Simulation summary

- Y₅Te [Cm]: r2SCAN plasma frequency 1.62 eV, rms electron group velocity at E_F 2.24 ×10⁵ m/s, resistivity–mean free path product (ρλ) 46.4 ×10⁻¹⁶ Ω m², ω_p,min 1.02 eV, ω_p,max 2.08 eV, product of resistivity and electron mean free path along the most favourable axis 30.5 ×10⁻¹⁶ Ω m²
- ordered La₄Ge₂.₅Si₀.₅ [I4̄]: r2SCAN plasma frequency 0.46 eV, rms electron group velocity at E_F 3.46 ×10⁵ m/s, resistivity–mean free path product (ρλ) 880 ×10⁻¹⁶ Ω m², ω_p,min 0.45 eV, ω_p,max 0.46 eV, product of resistivity and electron mean free path along the most favourable axis 857 ×10⁻¹⁶ Ω m²
- Ca₂PdCu₃As₄ [P4̄m2]: r2SCAN plasma frequency 4.20 eV, rms electron group velocity at E_F 5.74 ×10⁵ m/s, resistivity–mean free path product (ρλ) 17.8 ×10⁻¹⁶ Ω m², ω_p,min 3.41 eV, ω_p,max 4.54 eV, product of resistivity and electron mean free path along the most favourable axis 15.9 ×10⁻¹⁶ Ω m²
- CuAu₅ [P6̄2m]: r2SCAN plasma frequency 8.10 eV, rms electron group velocity at E_F 12.0 ×10⁵ m/s, resistivity–mean free path product (ρλ) 9.26 ×10⁻¹⁶ Ω m², ω_p,min 8.06 eV, ω_p,max 8.12 eV, product of resistivity and electron mean free path along the most favourable axis 9.12 ×10⁻¹⁶ Ω m²
- ordered Mg₀.₇₅Zn₀.₂₅Rh [R3̄m]: r2SCAN plasma frequency 6.11 eV, rms electron group velocity at E_F 6.68 ×10⁵ m/s, resistivity–mean free path product (ρλ) 9.16 ×10⁻¹⁶ Ω m², ω_p,min 5.87 eV, ω_p,max 6.22 eV, product of resistivity and electron mean free path along the most favourable axis 8.89 ×10⁻¹⁶ Ω m²
- Zr₂TiNi₂Pd₂As₄ [Pm]: r2SCAN plasma frequency 0.97 eV, rms electron group velocity at E_F 2.18 ×10⁵ m/s, resistivity–mean free path product (ρλ) 125 ×10⁻¹⁶ Ω m², ω_p,min 0.78 eV, ω_p,max 1.06 eV, product of resistivity and electron mean free path along the most favourable axis 106 ×10⁻¹⁶ Ω m²
- ordered Ba₀.₅Sr₀.₅La [P4mm]: r2SCAN plasma frequency 1.78 eV, rms electron group velocity at E_F 2.46 ×10⁵ m/s, resistivity–mean free path product (ρλ) 41.1 ×10⁻¹⁶ Ω m², ω_p,min 1.39 eV, ω_p,max 1.94 eV, product of resistivity and electron mean free path along the most favourable axis 35.0 ×10⁻¹⁶ Ω m²
- La₂Ir₃AuGe₄ [P4̄m2]: r2SCAN plasma frequency 4.00 eV, rms electron group velocity at E_F 5.01 ×10⁵ m/s, resistivity–mean free path product (ρλ) 16.0 ×10⁻¹⁶ Ω m², ω_p,min 1.84 eV, ω_p,max 4.72 eV, product of resistivity and electron mean free path along the most favourable axis 11.5 ×10⁻¹⁶ Ω m²
- PtCuGa [C2/m]: r2SCAN plasma frequency 6.28 eV, rms electron group velocity at E_F 8.86 ×10⁵ m/s, resistivity–mean free path product (ρλ) 11.6 ×10⁻¹⁶ Ω m², ω_p,min 5.64 eV, ω_p,max 6.89 eV, product of resistivity and electron mean free path along the most favourable axis 10.4 ×10⁻¹⁶ Ω m²
- BaCaPd2 [Amm2]: r2SCAN plasma frequency 1.61 eV, rms electron group velocity at E_F 3.94 ×10⁵ m/s, resistivity–mean free path product (ρλ) 82.8 ×10⁻¹⁶ Ω m², ω_p,min 1.17 eV, ω_p,max 2.17 eV, product of resistivity and electron mean free path along the most favourable axis 47.5 ×10⁻¹⁶ Ω m²
- LaMgNi₂ [Pnma]: r2SCAN plasma frequency 2.55 eV, rms electron group velocity at E_F 2.68 ×10⁵ m/s, resistivity–mean free path product (ρλ) 22.6 ×10⁻¹⁶ Ω m², ω_p,min 2.48 eV, ω_p,max 2.67 eV, product of resistivity and electron mean free path along the most favourable axis 20.0 ×10⁻¹⁶ Ω m²
- La3Pd4Si4 [Immm]: r2SCAN plasma frequency 3.47 eV, rms electron group velocity at E_F 3.70 ×10⁵ m/s, resistivity–mean free path product (ρλ) 17.0 ×10⁻¹⁶ Ω m², ω_p,min 2.70 eV, ω_p,max 3.96 eV, product of resistivity and electron mean free path along the most favourable axis 12.9 ×10⁻¹⁶ Ω m²